Calculated properties

Within r2SCAN, Rb3Ca2F7 [I4/mmm] is found to have a D_calc of 3.46 g/cm3, an energy relative to competing phases of 4 meV atom⁻¹ and a cohesive energy of the solid of 4.62 eV/atom.

La2Te5 [Cmcm] was studied in r2SCAN+rVV10, where its D_calc equals 6.77 g/cm3, its energy relative to competing phases equals 0 meV atom⁻¹, its cohesive energy of the solid equals 4.42 eV/atom and its Fermi-level density of states equals 0.18 per eV per atom.

Within r2SCAN+rVV10, K2ZrTe3 [P21/c] is found to have a D_calc of 4.28 g/cm3, an energy relative to competing phases of 10 meV atom⁻¹ and a cohesive energy of the solid of 3.75 eV/atom.

the Li-Ba compound Li₇Ba₂ [C2/m, #12] (non-spin-polarized) was studied in r2SCAN+rVV10, where its D_calc equals 1.91 g/cm3, its cohesive energy of the solid equals 1.73 eV/atom and its Fermi-level density of states equals 0.659 per eV per atom.

calcium tin bromide (Ca₂SnBr₆) [R3̄m, #166] was studied in r2SCAN+rVV10, where its D_calc equals 3.83 g/cm3, its energy relative to competing phases equals 19 meV atom⁻¹ and its cohesive energy of the solid equals 3.66 eV/atom.

MgZr4O4N [I4/m] (no spin) was studied in r2SCAN, where its D_calc equals 6.72 g/cm3, its cohesive energy of the solid equals 6.49 eV/atom and its Fermi-level density of states equals 0.345 per eV per atom.

the Ta-Mo-Tc compound Ta₂MoTc [Fm3̄m, #225] was studied in r2SCAN, where its D_calc equals 14.17 g/cm3, its energy relative to competing phases equals 7 meV atom⁻¹, its cohesive energy of the solid equals 7.34 eV/atom and its Fermi-level density of states equals 0.56 per eV per atom.

CuSSb [Pnma, #62] was studied in r2SCAN, where its D_calc equals 5.35 g/cm3, its energy relative to competing phases equals 39 meV atom⁻¹ and its cohesive energy of the solid equals 3.33 eV/atom.

praseodymium thallium nitride (Pr₃TlN) [Pm3̄m, #221] was studied in r2SCAN, where its D_calc equals 8.14 g/cm3, its energy relative to competing phases equals -88 meV atom⁻¹ and its Fermi-level density of states equals 0.36 per eV per atom.

Experiment gives BPO4 (I-4) a density of 2.802 g/cm³ (high-cristobalite type, X-ray density). Within r2SCAN, cristobalite-type BPO4 [I-4] is found to have a D_calc of 2.79 g/cm3, an energy relative to competing phases of -185 meV atom⁻¹ and a cohesive energy of the solid of 5.97 eV/atom.

Within r2SCAN+rVV10, Ga2Se5 [C2] is found to have a D_calc of 5.03 g/cm3 and a cohesive energy of the solid of 3.26 eV/atom.

Experimentally, Mg2GeO4 (olivine, Pnma) has a density of 4.018 g/cm³ (298 K). Within r2SCAN, magnesium orthogermanate (Mg₂GeO₄) [I4/mmm, #139] is found to have a D_calc of 4.28 g/cm3, an energy relative to competing phases of 432 meV atom⁻¹ and a cohesive energy of the solid of 4.80 eV/atom.

sodium terbium oxide (NaTbO₂) [R3̄m, #166] was studied in r2SCAN, where its D_calc equals 6.37 g/cm3 and its energy relative to competing phases equals 15 meV atom⁻¹.

the Sc-Co-In compound Sc₅Co₂In₄ [Pbam, #55] was studied in r2SCAN+rVV10, where its D_calc equals 6.21 g/cm3, its energy relative to competing phases equals 2 meV atom⁻¹, its cohesive energy of the solid equals 4.28 eV/atom and its Fermi-level density of states equals 0.48 per eV per atom.

Mg₃Al₄Mo(HPO₄)₄(PO₄)₄·8H₂O [P1, #1] was studied in r2SCAN, where its D_calc equals 2.58 g/cm3, its energy relative to competing phases equals 43 meV atom⁻¹ and its cohesive energy of the solid equals 4.84 eV/atom.

Within r2SCAN, the Sc-Cu-Ga compound Sc₃Cu₄Ga₄ [Immm, #71] is found to have a D_calc of 6.29 g/cm3, an energy relative to competing phases of 38 meV atom⁻¹, a cohesive energy of the solid of 4.01 eV/atom and a Fermi-level density of states of 0.65 per eV per atom.

potassium cerium oxide (K₂CeO₃) [C2/m, #12] was studied in r2SCAN, where its D_calc equals 4.21 g/cm3, its energy relative to competing phases equals -122 meV atom⁻¹ and its cohesive energy of the solid equals 5.01 eV/atom.

When CaO (Fm-3m) is measured, the density is 3.37 g/cm³ (lime) and the cohesive energy is 1061 kJ/mol. Within r2SCAN+rVV10, calcium oxide (CaO) is found to have a D_calc of 3.41 g/cm3, an energy relative to competing phases of -976 meV atom⁻¹ and a cohesive energy of the solid of 5.81 eV/atom.

Within r2SCAN, hafnium aluminum nitride (Hf₄AlN₂) [Cmcm, #63] is found to have a D_calc of 12.07 g/cm3, an energy relative to competing phases of 71 meV atom⁻¹, a cohesive energy of the solid of 6.74 eV/atom and a Fermi-level density of states of 0.35 per eV per atom.

scandium indium oxide (Sc₂In₄O₉) [P3̄c1, #165] was studied in r2SCAN, where its D_calc equals 6.18 g/cm3, its energy relative to competing phases equals 41 meV atom⁻¹ and its cohesive energy of the solid equals 5.36 eV/atom.

Within r2SCAN+rVV10, mercury beryllium telluride (Hg₂BeTe₃) [Cc, #9] is found to have a D_calc of 7.33 g/cm3, an energy relative to competing phases of 17 meV atom⁻¹ and a cohesive energy of the solid of 2.37 eV/atom.

the Ru-Ir compound Ru₂Ir [I4/mmm, #139] was studied in r2SCAN, where its D_calc equals 15.88 g/cm3, its energy relative to competing phases equals 71 meV atom⁻¹, its cohesive energy of the solid equals 6.54 eV/atom and its Fermi-level density of states equals 0.86 per eV per atom.

the Hf-V-Co compound Hf₂V₃Co [R3̄m, #166] was studied in r2SCAN, where its D_calc equals 10.20 g/cm3, its energy relative to competing phases equals -15 meV atom⁻¹, its cohesive energy of the solid equals 5.40 eV/atom and its Fermi-level density of states equals 0.50 per eV per atom.

Within r2SCAN, dysprosium titanium silicide (DyTiSi) [P4/nmm, #129] (non-spin-polarized) is found to have a D_calc of 6.46 g/cm3 and a Fermi-level density of states of 0.985 per eV per atom.